Calculated properties

A pair made of C incorporated on the O sublattice and an O-site vacancy in HfZrO4 (space group Pc, monoclinic) (polar orthorhombic phase, Hf and Zr in alternate (001) planes, charge +2, at a 3-fold site of O, C1 symmetry, atom: the defect's C, with 1 O, 1 Zr and 2 Hf as neighbours) was studied in r2SCAN meta-GGA, where its on-site force constant (stiffest axis, with all other atoms held) equals 27.2 eV/Å², its on-site force constant (middle axis, with all other atoms held) equals 11.2 eV/Å² and its on-site force constant (softest axis, with all other atoms held) equals 7.44 eV/Å².